Compound, Space group, System, Functional, Remark, Result
CsAg(NO3)2, C2/m, electrons, HSE06 + SOC, -, Seebeck coefficient at room temperature and a carrier concentration of 1e+18 cm⁻³ -698 μV/K; Seebeck coefficient at room temperature and a carrier concentration of 1e+19 cm⁻³ -500 μV/K; Seebeck coefficient at room temperature and a carrier concentration of 1e+20 cm⁻³ -302 μV/K; Seebeck coefficient at room temperature and a carrier concentration of 1e+21 cm⁻³ -112 μV/K
bromine nitrate (NO3Br), #19, electrons, r2SCAN + SOC, -, Seebeck coefficient at room temperature and a carrier concentration of 1e+18 cm⁻³ -648 μV/K; Seebeck coefficient at room temperature and a carrier concentration of 1e+19 cm⁻³ -450 μV/K; Seebeck coefficient at room temperature and a carrier concentration of 1e+20 cm⁻³ -256 μV/K; Seebeck coefficient at room temperature and a carrier concentration of 1e+21 cm⁻³ -98 μV/K
3R-tungsten diselenide, -, holes, HSE06 + SOC, -, Seebeck coefficient at room temperature and a carrier concentration of 1e+18 cm⁻³ 504 μV/K; Seebeck coefficient at room temperature and a carrier concentration of 1e+19 cm⁻³ 313 μV/K; Seebeck coefficient at room temperature and a carrier concentration of 1e+20 cm⁻³ 156 μV/K; Seebeck coefficient at room temperature and a carrier concentration of 1e+21 cm⁻³ 32 μV/K
chalcopyrite silver aluminium telluride, -, holes, r2SCAN + SOC, -, Seebeck coefficient at room temperature and a carrier concentration of 1e+18 cm⁻³ 414 μV/K; Seebeck coefficient at room temperature and a carrier concentration of 1e+19 cm⁻³ 231 μV/K; Seebeck coefficient at room temperature and a carrier concentration of 1e+20 cm⁻³ 111 μV/K; Seebeck coefficient at room temperature and a carrier concentration of 1e+21 cm⁻³ 43 μV/K
BaBiSe2F, #129, electrons, r2SCAN + SOC, "The undoped crystal's own electrons and holes change the coefficient by 10 μV/K or more up to 10¹⁹ per cm³ at 600 K and up to 10¹⁹ at 900 K, and the second set's often at heavier doping and lower temperature too. Those values hang on the gap, and on giving electrons and holes the same relaxation time. r2SCAN usually makes a gap too narrow. HSE06 gives these bands a gap of 0.54 eV", Seebeck coefficient at room temperature and a carrier concentration of 1e+18 cm⁻³ -456 μV/K; Seebeck coefficient at room temperature and a carrier concentration of 1e+19 cm⁻³ -259 μV/K; Seebeck coefficient at room temperature and a carrier concentration of 1e+20 cm⁻³ -81 μV/K; Seebeck coefficient at room temperature and a carrier concentration of 1e+21 cm⁻³ -23 μV/K
silicon ditelluride (SiTe2), #122, holes, r2SCAN + SOC, "The undoped crystal's own electrons and holes change the coefficient by 10 μV/K or more up to 10¹⁸ per cm³ at 900 K, and the second set's often at heavier doping and lower temperature too. Those values hang on the gap, and on giving electrons and holes the same relaxation time. r2SCAN usually makes a gap too narrow. HSE06 gives these bands a gap of 1.35 eV", Seebeck coefficient at room temperature and a carrier concentration of 1e+18 cm⁻³ 410 μV/K; Seebeck coefficient at room temperature and a carrier concentration of 1e+19 cm⁻³ 220 μV/K; Seebeck coefficient at room temperature and a carrier concentration of 1e+20 cm⁻³ 87 μV/K; Seebeck coefficient at room temperature and a carrier concentration of 1e+21 cm⁻³ 59 μV/K
Bi2Se2S, #166, electrons, HSE06 + SOC, -, Seebeck coefficient at room temperature and a carrier concentration of 1e+18 cm⁻³ -204 μV/K; Seebeck coefficient at room temperature and a carrier concentration of 1e+19 cm⁻³ -85 μV/K; Seebeck coefficient at room temperature and a carrier concentration of 1e+20 cm⁻³ -39 μV/K
RhBO3, R-3c, electrons, r2SCAN + SOC, "The undoped crystal's own electrons and holes change the coefficient by 10 μV/K or more up to 10¹⁸ per cm³ at 900 K, and the second set's often at heavier doping and lower temperature too. Those values hang on the gap, and on giving electrons and holes the same relaxation time. r2SCAN usually makes a gap too narrow. HSE06 gives these bands a gap of 3.13 eV", Seebeck coefficient at room temperature and a carrier concentration of 1e+18 cm⁻³ -697 μV/K; Seebeck coefficient at room temperature and a carrier concentration of 1e+19 cm⁻³ -499 μV/K; Seebeck coefficient at room temperature and a carrier concentration of 1e+20 cm⁻³ -306 μV/K; Seebeck coefficient at room temperature and a carrier concentration of 1e+21 cm⁻³ -147 μV/K
Li5NCl2, #166, holes, HSE06 + SOC, -, Seebeck coefficient at room temperature and a carrier concentration of 1e+18 cm⁻³ 628 μV/K; Seebeck coefficient at room temperature and a carrier concentration of 1e+19 cm⁻³ 430 μV/K; Seebeck coefficient at room temperature and a carrier concentration of 1e+20 cm⁻³ 232 μV/K; Seebeck coefficient at room temperature and a carrier concentration of 1e+21 cm⁻³ 56 μV/K
GaRhF6, #148, electrons, r2SCAN + SOC, -, Seebeck coefficient at room temperature and a carrier concentration of 1e+18 cm⁻³ -722 μV/K; Seebeck coefficient at room temperature and a carrier concentration of 1e+19 cm⁻³ -524 μV/K; Seebeck coefficient at room temperature and a carrier concentration of 1e+20 cm⁻³ -327 μV/K; Seebeck coefficient at room temperature and a carrier concentration of 1e+21 cm⁻³ -144 μV/K
holmium orthophosphate (HoPO4), #141, holes, DFT-HSE06, -, Seebeck coefficient at room temperature and a carrier concentration of 1e+18 cm⁻³ 673 μV/K; Seebeck coefficient at room temperature and a carrier concentration of 1e+19 cm⁻³ 476 μV/K; Seebeck coefficient at room temperature and a carrier concentration of 1e+20 cm⁻³ 283 μV/K; Seebeck coefficient at room temperature and a carrier concentration of 1e+21 cm⁻³ 140 μV/K
disodium chromate (Na2CrO4), #63, holes, HSE06 + SOC, -, Seebeck coefficient at room temperature and a carrier concentration of 1e+18 cm⁻³ 664 μV/K; Seebeck coefficient at room temperature and a carrier concentration of 1e+19 cm⁻³ 466 μV/K; Seebeck coefficient at room temperature and a carrier concentration of 1e+20 cm⁻³ 274 μV/K; Seebeck coefficient at room temperature and a carrier concentration of 1e+21 cm⁻³ 127 μV/K
cubic cadmium peroxide, #205, holes, HSE06 + SOC, -, Seebeck coefficient at room temperature and a carrier concentration of 1e+18 cm⁻³ 615 μV/K; Seebeck coefficient at room temperature and a carrier concentration of 1e+19 cm⁻³ 418 μV/K; Seebeck coefficient at room temperature and a carrier concentration of 1e+20 cm⁻³ 228 μV/K; Seebeck coefficient at room temperature and a carrier concentration of 1e+21 cm⁻³ 88 μV/K
orthorhombic samarium(III) fluoride, -, holes, DFT-HSE06, "The holes are so heavy that they may hop rather than move in bands, which the calculation assumes", Seebeck coefficient at room temperature and a carrier concentration of 1e+18 cm⁻³ 831 μV/K; Seebeck coefficient at room temperature and a carrier concentration of 1e+19 cm⁻³ 632 μV/K; Seebeck coefficient at room temperature and a carrier concentration of 1e+20 cm⁻³ 434 μV/K; Seebeck coefficient at room temperature and a carrier concentration of 1e+21 cm⁻³ 240 μV/K
La2ZnSnS5, #36, holes, r2SCAN + SOC, "The undoped crystal's own electrons and holes change the coefficient by 10 μV/K or more up to 10¹⁹ per cm³ at 900 K, and the second set's often at heavier doping and lower temperature too. Those values hang on the gap, and on giving electrons and holes the same relaxation time. r2SCAN usually makes a gap too narrow. HSE06 gives these bands a gap of 1.09 eV", Seebeck coefficient at room temperature and a carrier concentration of 1e+18 cm⁻³ 549 μV/K; Seebeck coefficient at room temperature and a carrier concentration of 1e+19 cm⁻³ 352 μV/K; Seebeck coefficient at room temperature and a carrier concentration of 1e+20 cm⁻³ 173 μV/K; Seebeck coefficient at room temperature and a carrier concentration of 1e+21 cm⁻³ 59 μV/K
Sr3P4, #43, electrons, r2SCAN + SOC, "The undoped crystal's own electrons and holes change the coefficient by 10 μV/K or more up to 10¹⁸ per cm³ at 900 K, and the second set's often at heavier doping and lower temperature too. Those values hang on the gap, and on giving electrons and holes the same relaxation time. r2SCAN usually makes a gap too narrow. HSE06 gives these bands a gap of 1.49 eV", Seebeck coefficient at room temperature and a carrier concentration of 1e+18 cm⁻³ -506 μV/K; Seebeck coefficient at room temperature and a carrier concentration of 1e+19 cm⁻³ -312 μV/K; Seebeck coefficient at room temperature and a carrier concentration of 1e+20 cm⁻³ -154 μV/K; Seebeck coefficient at room temperature and a carrier concentration of 1e+21 cm⁻³ -52 μV/K
ScTaIr2Sb2, #31, electrons, HSE06 + SOC, -, Seebeck coefficient at room temperature and a carrier concentration of 1e+18 cm⁻³ -430 μV/K; Seebeck coefficient at room temperature and a carrier concentration of 1e+19 cm⁻³ -238 μV/K; Seebeck coefficient at room temperature and a carrier concentration of 1e+20 cm⁻³ -89 μV/K; Seebeck coefficient at room temperature and a carrier concentration of 1e+21 cm⁻³ -29 μV/K
3R-MoTe2, R3m, holes, HSE06 + SOC, -, Seebeck coefficient at room temperature and a carrier concentration of 1e+18 cm⁻³ 589 μV/K; Seebeck coefficient at room temperature and a carrier concentration of 1e+19 cm⁻³ 391 μV/K; Seebeck coefficient at room temperature and a carrier concentration of 1e+20 cm⁻³ 197 μV/K; Seebeck coefficient at room temperature and a carrier concentration of 1e+21 cm⁻³ 54 μV/K
Tl2SnO3, Pnma, holes, HSE06 + SOC, -, Seebeck coefficient at room temperature and a carrier concentration of 1e+18 cm⁻³ 579 μV/K; Seebeck coefficient at room temperature and a carrier concentration of 1e+19 cm⁻³ 380 μV/K; Seebeck coefficient at room temperature and a carrier concentration of 1e+20 cm⁻³ 182 μV/K; Seebeck coefficient at room temperature and a carrier concentration of 1e+21 cm⁻³ 18 μV/K
Ag2SnTeSe2, #36, electrons, r2SCAN + SOC, "The undoped crystal's own electrons and holes change the coefficient by 10 μV/K or more up to 10¹⁸ per cm³ at 600 K and up to 10¹⁹ at 900 K, and the second set's often at heavier doping and lower temperature too. Those values hang on the gap, and on giving electrons and holes the same relaxation time. r2SCAN usually makes a gap too narrow. HSE06 gives these bands a gap of 0.63 eV", Seebeck coefficient at room temperature and a carrier concentration of 1e+18 cm⁻³ -139 μV/K; Seebeck coefficient at room temperature and a carrier concentration of 1e+19 cm⁻³ -52 μV/K
MgTiN2, #62, electrons, r2SCAN + SOC, "The undoped crystal's own electrons and holes change the coefficient by 10 μV/K or more up to 10¹⁸ per cm³ at 900 K, and the second set's often at heavier doping and lower temperature too. Those values hang on the gap, and on giving electrons and holes the same relaxation time. r2SCAN usually makes a gap too narrow. HSE06 gives these bands a gap of 1.65 eV", Seebeck coefficient at room temperature and a carrier concentration of 1e+18 cm⁻³ -507 μV/K; Seebeck coefficient at room temperature and a carrier concentration of 1e+19 cm⁻³ -311 μV/K; Seebeck coefficient at room temperature and a carrier concentration of 1e+20 cm⁻³ -131 μV/K; Seebeck coefficient at room temperature and a carrier concentration of 1e+21 cm⁻³ -31 μV/K
LaAsTe, #62, holes, HSE06 + SOC, -, Seebeck coefficient at room temperature and a carrier concentration of 1e+18 cm⁻³ 495 μV/K; Seebeck coefficient at room temperature and a carrier concentration of 1e+19 cm⁻³ 300 μV/K; Seebeck coefficient at room temperature and a carrier concentration of 1e+20 cm⁻³ 121 μV/K; Seebeck coefficient at room temperature and a carrier concentration of 1e+21 cm⁻³ 25 μV/K
GeSeS, P21/c, electrons, HSE06 + SOC, -, Seebeck coefficient at room temperature and a carrier concentration of 1e+18 cm⁻³ -498 μV/K; Seebeck coefficient at room temperature and a carrier concentration of 1e+19 cm⁻³ -302 μV/K; Seebeck coefficient at room temperature and a carrier concentration of 1e+20 cm⁻³ -128 μV/K; Seebeck coefficient at room temperature and a carrier concentration of 1e+21 cm⁻³ -38 μV/K
Ag2CdGeTe3Se, #8, electrons, HSE06 + SOC, -, Seebeck coefficient at room temperature and a carrier concentration of 1e+18 cm⁻³ -199 μV/K; Seebeck coefficient at room temperature and a carrier concentration of 1e+19 cm⁻³ -77 μV/K; Seebeck coefficient at room temperature and a carrier concentration of 1e+20 cm⁻³ -50 μV/K